Simulation summary

crystal, case, method, remark, result
hydroxylated α-Al2O3(0001) (15.3 bridging OH/nm²), "band of the antisymmetric Ru-C stretch of C bonded to O and Ru (mixed with the skeletal bend at Ru bonded to six C and O; rock of CH3 bonded to C; the lower in wavenumber of 2 such; one mode per cell) at the reacting site after the step Ru(dmbd)(CO)3 → Ru(dmbd)(CO)2* + CO (dmbd = 2,3-dimethylbutadiene), cell covering 1.4 square nanometres", PBEsol, the product may have lower forms, mean length of the bonds involved in the stretch 1.869 Å
clean (101) surface of anatase TiO2, "band of the antisymmetric Mo-O stretch of O bonded to Mo and Ti (one mode per cell) at the reacting site after the step MoO2Cl* → MoO2* + Cl* (earlier: MoO2Cl2 dissociates at its bond to Cl), cell covering 1.2 square nanometres", PBEsol, the product may have lower forms, mean length of the bonds involved in the stretch 1.802 Å
amorphous InGaZnO4 slab bearing 6.9 OH per square nanometer of surface, "band of the antisymmetric Si-Cl stretch of Cl bonded to Si (3 modes per cell) at the reacting site before the step O-H* + O-Si(SiCl3)Cl2* → (O)2Si(SiCl3)Cl* + HCl (earlier: Si2Cl6 binds at O-H and loses Cl as HCl; SiCl3 = trichlorosilyl), cell covering 1.2 square nanometres", rev-vdW-DF2, "one small patch, and a learned potential made the glass", mean length of the bonds involved in the stretch 2.064 Å
hydroxylated (101) face of α-cristobalite SiO2 with 4.9 OH nm⁻² present as single silanols, "band of the symmetric C-H stretch of CH3 bonded to C (mixed with the symmetric C-H stretch of CH2 bonded to C and N; 2 modes per cell) at the reacting site after the step O-H* + SiMe3(NEt2) → O-SiMe2(NEt2)* + CH4, cell covering 1.6 square nanometres", rev-vdW-DF2, the product may have lower forms, mean length of the bonds involved in the stretch 1.102 Å
bare β-Ga2O3(010), "band of the symmetric N-C stretch of CH3 bonded to N (one mode per cell) at the reacting site after the step SiMe3(NMe2) → SiMe3* + NMe2*, 1.4 nm² cell", r²SCAN+rVV10, the product may have lower forms, mean length of the bonds involved in the stretch 1.489 Å; longitudinal interatomic force constant (Cartesian IFC) of the bond 16.5 eV/Å²
OH-functionalized 4H-SiC(0001) with one group per top-layer Si atom, "band of the O-H stretch of hydrogen-bonded OH bonded to Hf and Si (one mode per cell) at the reacting site after the step O-H* + HfCl4 → O-HfCl3* + HCl, cell covering 1.0 square nanometres", PBEsol, an idealized termination; the product may have lower forms, mean length of the bonds involved in the stretch 0.998 Å
bare Mo(110) surface, "band of the Mo-C stretch of C bonded to three Mo, O and Ru (one mode per cell) at the reacting site after the step Ru(dmbd)(CO)3 → Ru(dmbd)(CO)2* + CO* (dmbd = 2,3-dimethylbutadiene), cell covering 1.1 square nanometres", PBEsol, the product may have lower forms, mean length of the bonds involved in the stretch 2.167 Å
(10-10) face of beta-Si3N4 carrying 4.5 NH2 sites and 4.5 NH sites per nm², "band of the N-H stretch of weakly hydrogen-bonded NH bonded to two Si (3 modes per cell) at the reacting site after the step N-H* + HfCl4 → N-HfCl3* + HCl, cell covering 1.3 square nanometres", rev-vdW-DF2, the product may have lower forms, mean length of the bonds involved in the stretch 1.024 Å
H/Si(110) (H-capped everywhere but the reacting site), "band of the Si-H stretch of SiH bonded to Ge and two Si (one mode per cell) at the reacting site after the step AsH3(g) → AsH2* + H* (at two bonded surface atoms (bare Ge and bare Ge)), cell covering 1.3 square nanometres", r²SCAN+rVV10, the product may have lower forms, mean length of the bonds involved in the stretch 1.494 Å; longitudinal interatomic force constant (Cartesian IFC) of the bond 15.9 eV/Å²
hydroxylated (001) face of monoclinic-phase HfO2 with bridge-bonded OH at an areal density of 7.6 nm⁻², "band of the antisymmetric Hf-O stretch of O bonded to three Hf (mixed with the skeletal bend at Hf bonded to three Cl and three O; the lower in wavenumber of 2 such; one mode per cell) at the reacting site before the step O-H* + O-HfCl3* → (O)2HfCl2* + HCl (earlier: HfCl4 binds at O-H and loses Cl as HCl; one surface proton had also moved), cell covering 1.1 square nanometres", rev-vdW-DF2, -, mean length of the bonds involved in the stretch 2.094 Å
bare Rh(111) surface, "band of the symmetric C-H stretch of CH2 bonded to C and Zn (mixed with the antisymmetric C-H stretch of CH3 bonded to C; one mode per cell) at the reacting site after the step ZnEt2 → ZnEt* + Et*, cell covering 1.0 square nanometres", r²SCAN+rVV10, the product may have lower forms, mean length of the bonds involved in the stretch 1.095 Å; longitudinal interatomic force constant (Cartesian IFC) of the bond 29.6 eV/Å²
bare Ru(0001) surface, "band of the antisymmetric C-H stretch of CH3 bonded to Ru and Si (2 modes per cell) at the reacting site after the step SiHMe3 → SiMe3* + H*, cell covering 1.0 square nanometres", PBEsol, the product may have lower forms, mean length of the bonds involved in the stretch 1.102 Å
bare Cu(110) surface, "band of the Mo-O stretch of O bonded to two Cu and Mo (one mode per cell) at the reacting site after the step MoO2Cl2 → MoO2Cl* + Cl*, cell covering 1.1 square nanometres", PBEsol, the product may have lower forms, mean length of the bonds involved in the stretch 1.809 Å
"GaN(10-10), with one NH2 on each top Ga and one H on each top N", "band of the Ga-N stretch of NH bonded to Ga and Hf (mixed with the Ga-N stretch of NH2 bonded to Ga and Hf; one mode per cell) at the reacting site after the step N-H* + HfCl4 → N-HfCl3* + HCl, 1.0 nm² cell", r²SCAN+rVV10, the product may have lower forms, mean length of the bonds involved in the stretch 1.889 Å; longitudinal interatomic force constant (Cartesian IFC) of the bond 11.6 eV/Å²; fraction of the band's vibrational character from the assigned motion 43 %
hydroxylated hexagonal La2O3(0001) with 10.0 × 10¹⁴ OH per cm², "band of the O-H stretch of OH bonded to three La (one mode per cell) at the reacting site after the step O-H* + O-HfCl3* → (O)2HfCl2* + HCl (earlier: HfCl4 binds at O-H and loses Cl as HCl), cell covering 1.2 square nanometres", r²SCAN+rVV10, one of several forms of this termination; the product may have lower forms, mean length of the bonds involved in the stretch 0.962 Å; longitudinal interatomic force constant (Cartesian IFC) of the bond 50.1 eV/Å²